Computed values

Within mBJ, InGa2Al3As6 (R3, no. 146) is found to have a computed largest Eg near the Fermi energy of 1.606 eV and a computed E_LUMO − E_HOMO of 1.606 eV.

Na3InCl6 (R-3, no. 148) was studied in r2SCAN, where its computed largest Eg near the Fermi energy equals 4.343 eV and its computed E_LUMO − E_HOMO equals 4.343 eV.

KScS2 (R-3m) was studied in HSE06, where its computed largest Eg near the Fermi energy equals 2.834 eV and its computed E_LUMO − E_HOMO equals 2.834 eV.

An arsenic-for-selenium substitution (AsSe) in MgCd2SSe2 (Imm2, no. 44) (sublattice concentration 1/10) was studied in HSE06, where its computed largest Eg near the Fermi energy equals 0.943 eV, its computed E_LUMO − E_HOMO equals 0.943 eV, its total spin moment per cell equals 1 Bohr magnetons and its largest local magnetic moment (spin contribution) equals 0.388 Bohr magnetons.

Mo substituting for Mg in MgVO3 (Cmcm) (16.7% Mo) was studied in HSE06 (remark: doubtful), where its computed largest Eg near the Fermi energy equals 1.187 eV.

Within HSE06, ordered PbS0.125Se0.75Te0.125 (Cmmm, no. 65) is found to have a computed largest Eg near the Fermi energy of 0.743 eV and a computed E_LUMO − E_HOMO of 0.743 eV.

ordered Ga0.5Al0.5P0.125As0.875 (R3, no. 146) was studied in r2SCAN, where its computed largest Eg near the Fermi energy equals 0.338 eV and its computed E_LUMO − E_HOMO equals 0.338 eV.

A manganese-for-silicon substitution (MnSi) in 3C-silicon carbide (F-43m, no. 216) (sublattice concentration 1/16) was studied in r2SCAN+rVV10, where its computed largest Eg near the Fermi energy equals 1.123 eV and its computed E_LUMO − E_HOMO equals 0.000 eV. In the lab, undoped SiC (3C, F-43m) shows a band gap of 2.39 eV (298 K).